First-principles data

With DFT-r2SCAN, we obtain for a-Fe₈₃B₁₂P₅ (remark: a learned potential made the glass) a harmonic vibrational heat capacity per unit mass at 500 K of 0.484 J g⁻¹ K⁻¹ and a harmonic vibrational heat capacity per unit mass at 600 K of 0.491 J g⁻¹ K⁻¹.

Calculations on Si_{O} in melt-quenched amorphous Hf₁₂.₅Al₂₅O₆₂.₅ with DFT-HSE06 (remark: this method missed its lab check; a learned potential made the glass) yield a std. dev. over sites, vertical level vs. VBM, +1 → +2 of 0.31 eV, a std. dev. over sites, vertical level vs. VBM, +1 → 0 of 0.15 eV, a std. dev. over sites, vertical level vs. VBM, 0 → +1 of 0.41 eV, a std. dev. over sites, vertical level vs. VBM, -1 → 0 of 0.87 eV and a std. dev. over sites, vertical level vs. VBM, -2 → -1 of 0.42 eV.

Calculations on melt-quenched amorphous 60Al₂O₃–40TiO₂ (mol%) with r2SCAN+rVV10 (remark: a learned potential made the glass) yield a harmonic vibrational heat capacity per unit mass at 500 K of 0.949 J g⁻¹ K⁻¹ and a harmonic vibrational heat capacity per unit mass at 600 K of 0.996 J g⁻¹ K⁻¹.

With r2SCAN+rVV10, we obtain for amorphous C90B5N5 at 3.092 g/cm³ (remark: a learned potential made the glass) a high-frequency dielectric constant of 8.72 and a static dielectric constant ε0 of 9.58.

Calculations on melt-quenched amorphous Ge₃₀Se₄₂Te₂₈ with r2SCAN+rVV10 (remark: a learned potential made the glass) yield a mass density (ρ) of 4.71 g/cm3.

With r2SCAN+rVV10, we obtain for amorphous Ta58Y34Zr8 oxide (remark: a learned potential made the glass) a mean Born effective charge of oxygen of -2.41 e, a mean Born effective charge of tantalum of 5.69 e, a mean Born effective charge of yttrium of 4.10 e and a mean Born effective charge of zirconium of 5.29 e.

With r2SCAN+rVV10, we obtain for amorphous Ge22Te46Se32 (remark: a learned potential made the glass; its conductivities tend to be high) a minimum thermal conductivity κ_min at 300 K from the Cahill model of 0.24 W/(m K), a high-temperature limit of the Cahill-Pohl minimum thermal conductivity of 0.25 W/(m K), a speed of sound (longitudinal) of 2.19 km/s and a shear wave velocity of 1.20 km/s.

Calculations on melt-quenched amorphous 83TiO₂–17Nb₂O₅ (mol%) with r2SCAN+rVV10 (remark: a learned potential made the glass; this method failed its lab check; its conductivities tend to be low) yield a harmonic (Allen-Feldman) thermal conductivity at 600 K of 1.24 W/(m K).